First-principles data

Eu2O2Se [P-3m1, #164]; PBEsol; average volume per atom 18 Å3/atom
Ru2GeAl [P4/mmm, #123], keeping the Ru2GeSn lattice; r²SCAN; density of states N(E) averaged over approximately E_F ± 0.2 eV 0.568 states/eV per atom; mean magnitude of the group velocity on the Fermi surface 4.366 10⁵ m/s; Drude ħω_p (rms average over x, y and z) 6.166 eV; Drude plasma frequency for light polarized in the basal plane 6.313 eV; Drude ħω_p (c-axis component) 5.861 eV; orientation-averaged ρλ product 9.480 10⁻¹⁶ Ω m²